Calculated properties

reaction Pt(CH3)3(Cp)* → Pt(cyclo[CCHCHCHCH])(CH3)3* + H* on Si-terminated PtSi(011) (axes b < a < c) precovered with 2.5 H per nm², slab cell with a surface area of 1.58 nm²
functional: harmonic transition-state theory on rev-vdW-DF2
remark: this method missed its lab check on clean surfaces' barriers; any barrier to entering the layer is left out; may be too fast, as any rise to the separated fragments isn't counted
log10 of the reactive sticking coefficient at 300 °C, neglecting site blocking by the layer: -3.2

gold [No. 225], osmium on a lattice site
functional: PBEsol on r²SCAN geometries
remark: not checked against measurements; a moment differs between the k-meshes
dissolution energy of Os, referenced to bulk Os: 2.33 eV

substitutionally W-doped Zn₂SnO₄ (P₄₁₂₂) (12.5% of Zn sites, 3.1×10²¹ cm⁻³), neutral dopants periodically arranged on sites of symmetry 2 with 6-fold oxygen coordination, undoped lattice constants from r2SCAN, SOC omitted
functional: r²SCAN
remark: not checked against measurements; the valence band edge is ill-defined
minority-channel W d-level centroid in the conduction band, E − E_VBM: 5.27 eV
minimum energy of the minority-spin W d band within the conduction band, measured from the valence-band edge: 4.49 eV
upper band edge of the W d level (minority spin) in the CB above the VB edge: 5.84 eV
occupied fraction of the W d-derived minority-spin level inside the conduction band: 0.0 %
W weight of the minority-spin W d level in the CB: 54 %

Ru(chd) adsorbed on Ru(10-15) precovered with 11.8 O per nm², 1.35 nm² cell, chd: 1,3-cyclohexadiene
functional: optB88-vdW//rev-vdW-DF2
remark: the same calculation in rev-vdW-DF2 missed its lab check on clean surfaces; the layer rearranges into a higher form than its reference, and a lower one may exist; the search may have missed a lower arrangement of the layer; it binds differently on the clean surface
change in adsorption energy relative to the clean surface (positive = weaker binding): 1.26 eV

monoclinic hafnium oxide [No. 14], complex of a nitrogen interstitial defect and tantalum at the hafnium position, charge +1, spin 1/2, about C1 symmetry, nucleus: O with 2 Hf at 2.07 Å and 1 Ta at 2.09 Å, 2.61 Å from the atom with the most spin
functional: PBEsol on HSE06 geometries
remark: this charge is never the stable one
¹⁷O isotropic hyperfine coupling constant: -6.56 MHz
anisotropic ¹⁷O hyperfine coupling constant b (A∥ = a + 2b): -5.40 MHz
atomic spin population (Voronoi partitioning): 0.033 electrons

GaAs (space group F-43m) doped with 3.4×10²⁰ cm⁻³ Sc occupying 1.56% of the Ga sublattice, neutral dopants in a periodic supercell, undoped r2SCAN lattice parameters, without SOC
functional: LAK on r²SCAN geometries
remark: not checked against measurements
free-carrier-to-dopant ratio n_free/N_dop (carriers in host bands): 0.00

aqueous conversion of [Sc(H2PO4)2(H2O)4]⁺ (octahedral, singlet, ligand bound by 2 phosphoryl O, protonated at phosphoryl O ×4) to [Sc(H2PO4)2(H2O)4]⁺ (pentagonal bipyramidal, singlet, ligand bound by 3 phosphoryl O, protonated at phosphoryl O ×4), ligand, in any protonation state: phosphate
functional: ωB97M-V/SMD//B3LYP-D4 with no outer waters
remark: not checked against measurements
standard Gibbs energy change at 25 °C: 7.5 kJ/mol

polar orthorhombic (Pca21) Hf0.25Zr0.75O2 with Ti on 3.12% of the cation sites, stress-free, one quasi-random Zr24Hf7TiO64 cell, uniform polarization reversal with the polar and spacer layers swapping roles
functional: PBEsol
remark: not checked against measurements
ΔE between final and initial polarization states, E_final − E_initial, with dopants kept on their original sites: 0.7 meV per formula unit
half of the polarisation reversal 2P_s along the c-axis: 54.2 μC/cm²

rutile (titanium dioxide), molybdenum at the titanium position, charge 0, spin 1, about C2h symmetry, nucleus: O with 3 Ti at 1.94 to 1.97 Å, 5.44 Å from the atom with the most spin, mean of 2 alike
functional: r²SCAN on HSE06 geometries
¹⁷O quadrupole coupling constant: 1.31 MHz
atomic spin population (Voronoi partitioning): 0.000 electrons

solid Ag4(C6H14PSSe)4 (C6H14PSSe has SMILES CC(C)P(=S)([Se-])C(C)C), molecular crystal, SG P21/c, 4 f.u./primitive cell, disordered structure treated as ordered
functional: rev-vdW-DF2
shortest non-bonded Ag...C distance between molecules: 4.06 Å

gaseous Co(MeCp)(chd)⁺, cation of: (1,3-cyclohexadiene)(methylcyclopentadienyl)cobalt
functional: ωB97M-V//ωB97X-D3(BJ)
spin multiplicity of the lowest electronic state: 2

OH* on PF₃-precovered Rh(111), 3.0 PF₃ nm⁻², slab cell with a surface area of 1.01 nm²
functional: rev-vdW-DF2
nearest surface Rh distance from adsorbate O: 2.13 Å
O–H bond length in the adsorbate: 0.97 Å

aqueous conversion of [Au(C2H7NO)2(H2O)]³⁺ (square planar, singlet, ligand bound by 1 alcohol OH and 2 amine N, protonated at alcohol O and coordinated alcohol O) to [Au(C2H7NO)2(H2O)2]³⁺ (square planar, singlet, ligand bound by 2 amine N, protonated at alcohol O ×2), balanced by liquid water; ligand, in any protonation state: ethanolamine
functional: ωB97M-V/SMD//B3LYP-D4 with no outer waters
remark: not checked against measurements
standard Gibbs energy change at 25 °C: 5.8 kJ/mol

clean Ni(111) surface, O atom (in CO; bonded to C) of reacted Mo(CO)6 (split into C5MoO5 (on Ni) and CO (on Ni)), adsorption density 1.20 nm⁻²
functional: PBEsol ΔSCF on r²SCAN+rVV10 geometries
remark: its lab check passed, but had no case like this; other products may be lower
O 1s core-level binding energy relative to EF (calibrated against one experimental peak): 530.81 eV

an O vacancy with added H and F near the interface of Si4O5N2 on Si(001), 0.3 Å into the amorphous Si4O5N2 from interface 1
functional: TASK
remark: one site in one model; shallow levels aren't counted; its depth differs with its charge
charge state stable for all Fermi levels in the Si band gap: 0.00 e

wurtzite AlN [P63mc], Ge on Al's site next to a vacancy of N, net spin 0 μB at charge 0 and 1 μB at charge -1, in a metastable form at charge 0
functional: r²SCAN
remark: one charge is never the lowest (negative U); such values missed their lab check
emission FWHM at 0 K for hole capture in charge state -1: 0.52 eV

otherwise unpassivated Ge(001)-(2×1), reaction CH3* → CH2* + H* (decomposition of an adsorbed fragment; the group's H moves to a surface Ge atom that is bonded to its site, and its C atom bonds to a surface Ge atom that is bonded to its site) at neighbouring atoms of two dimers in one row (Ge-CH3 and Ge-H), in-plane supercell area 2.56 nm²
functional: transition-state theory on HSE06-D3(BJ)//r²SCAN+rVV10
remark: r2SCAN+rVV10 missed its lab check on barriers
log k (base 10, s⁻¹), 300 °C: -3.9
log k (base 10, s⁻¹), 400 °C: -1.5
log k (base 10, s⁻¹), 500 °C: 0.3

Ta5N6 [P63/mcm], interstitial Ir
functional: optB86b-vdW on r²SCAN geometries
remark: not checked against measurements
dissolution energy of Ir, referenced to bulk Ir: 5.42 eV

Si(001)-(2×1) slab with the remaining surface sites passivated by hydrogen, band of the rock of GeH3 bonded to Ge (2 modes per cell) at the reacting site after the step Ge2H6(g) → Ge2H5* + H* (at the two atoms of one dimer (bare Si and bare Si)), 2.4 nm² per periodic cell
functional: rev-vdW-DF2
remark: the product may have lower forms
intensity-weighted mean harmonic frequency: 441 cm^-1

zinc-blende GaAs [F-43m], Si on As's site next to Si on As's site, charge -1, spin 1/2, about C2v symmetry, nucleus: As with 4 Ga at 2.44 to 2.48 Å, 4.01 Å from the atom with the most spin, mean of 4 alike
functional: PBEsol on HSE06 geometries
remark: probably depends on the cell's size
CQ(⁷⁵As): -12.6 MHz
atomic spin population (Voronoi partitioning): 0.015 electrons

interstitial H in amorphous In-Zn-O with an In/Zn atomic ratio of 1/3
functional: HSE06 (relaxed in HSE06)
remark: a learned potential made the glass; not checked against measurements
standard deviation across sites of the minimum activation energy for a single proton jump to another O, in the +1 charge state: 0.18 eV

the gas-phase silylation CoCl2 + SiHCl3 → Co(SiCl3)Cl + HCl
functional: PW6B95-D3(BJ)//ωB97X-D3(BJ)
remark: not checked against measurements; a ground state's spin is unsure
enthalpy change from reactants to products at 298 K: 132.1 kJ/mol

a bilayer of GaSe-type GaInSe2 (Se-In-Ga-Se from the bottom) on ZrSe2 in AbC BaaB stacking, sites lettered from the bottom, anions in capitals, strained to a common lattice
functional: rev-vdW-DF2
remark: not checked against measurements; sensitive to the choice of valence shells
energy relative to AbC AccA stacking: 17.21 meV per unit cell
vdW gap d_vdW (atomic plane to atomic plane): 3.121 Å

LaAlO₃ (amorphous), one Ar atom, at one cell's bottleneck, in a ring of 1 Al, 4 La and 5 O atoms, centred 1.65 Å from the nearest atom of the undisturbed glass, closest contact Ar to O 2.60 Å
functional: PBE0-D3(BJ) on r²SCAN+rVV10 geometries
remark: not checked against measurements; a learned potential made the glass; bonds of the glass change
activation energy for permeation, from the gas phase to the top of the easiest path through the glass: 2.49 eV
migration energy Em (deepest site to the peak of the lowest-barrier path across the glass): 1.69 eV

reaction Ru(chd)(CO)3* → Ru(CO)3* + chd* on Al-terminated RuAl(100) precovered with 4.3 C2H5 per nm², 1.61 nm² cell, chd: 1,3-cyclohexadiene
functional: harmonic transition-state theory on rev-vdW-DF2
remark: this method missed its lab check on clean surfaces' barriers; any barrier to entering the layer is left out; may be too fast, as any rise to the separated fragments isn't counted
log10 of the reactive sticking coefficient at 300 °C, neglecting site blocking by the layer: -7.5

aqueous-phase Ge–H bond scission in GeH₃-H by water (aided by H₃PO₄), direct mechanism with no adduct intermediate, 3 additional explicit waters, etchant concentration 1 mol/L
functional: ωB97M-V/SMD//B3LYP-D4
remark: this method missed its lab check; the change with temperature is unreliable; ωB97M-V's barriers for Ge and SiGe are far above those from measured etch rates
free energy of activation ΔG_act (80 °C, max. rise from reactants or any prior minimum): 168.1 kJ/mol
base-10 logarithm of the per-bond Eyring rate in s⁻¹ at 80 °C and an etchant concentration of 1 mol L⁻¹: -12.0
free energy of activation ΔG_act (160 °C, max. rise from reactants or any prior minimum): 179.7 kJ/mol
base-10 logarithm of the per-bond Eyring rate in s⁻¹ at 160 °C and an etchant concentration of 1 mol L⁻¹: -8.7

the reaction CHCHCH* → C2H2* + CH* on Al-terminated Ni2Al3(10-11)
functional: rev-vdW-DF2
remark: this method missed its lab check; a much lower path may exist
activation barrier relative to the adsorbed reactant: 1.50 eV

Al(N(CH3)2)2(dmap) adsorbed on Al-terminated NiAl(100), dmap: 1-dimethylamino-2-propoxide
functional: optB88-vdW//rev-vdW-DF2
remark: the same calculation in rev-vdW-DF2 missed its lab check
binding energy to the surface (negative if bound): -3.47 eV
ΔE_form, energy zero set by solid Al and CH₄, H₂O, NH₃ and H₂ gases: 2.42 eV

second intermediate along the aqueous H₂SO₅ oxidation pathway of the Si-Ge bond in SiH(GeH₃)(OH)-GeH₃, a model cluster for SiGe, 3 further explicit waters, etchant at 1 mol/L, its parts already together, multistep oxidation; at this point: adduct
functional: ωB97M-V/SMD//B3LYP-D4
Wiberg index of the scissile Si–Ge bond to the leaving group: 0.96
q_IAO(central Si): 0.68 e
IAO partial charge of the leaving germanium atom: 0.23 e

α-cristobalite SiO2(101) with 4.9 single silanols per nm², O atom (in ClCrO2; bonded to Cr; accepting an H bond from O; one of 2 alike) of the adsorbed product of the step O-H* + CrO2Cl2 → O-CrO2Cl* + HCl, coverage 0.61 per nm²
functional: r²SCAN on r²SCAN+rVV10 geometries
remark: the product may have lower forms
O Bader charge (ground state): -0.69 e
CLS_max − CLS_min for O 1s over like atoms (initial state): 0.20 eV

Pca2₁ HfO₂ with Ba on 6.25% and W on 6.25% of the cation sites, zero stress, single Hf₂₈Ba₂W₂O₆₄ SQS, lowest-energy unconstrained switching path found, 32 f.u. reversed
functional: HSE06 on r²SCAN+rVV10 geometries
remark: the saddle is unconfirmed
calculated band gap (at the transition state): 3.9 eV

zinc-blende gallium phosphide [No. 216], arsenic at the gallium position, total magnetization (μB): 0 for q = 0, 1 for q = -1
functional: r²SCAN + one-dimensional multiphonon theory with HSE06 coupling
remark: the carrier changes its orbital on the way; from an extrapolated curve; such values missed their lab check badly, and real capture can be far faster
electron capture cross section by direct multiphonon emission at 300 K for the defect in charge state 0: 1.7e-16 cm²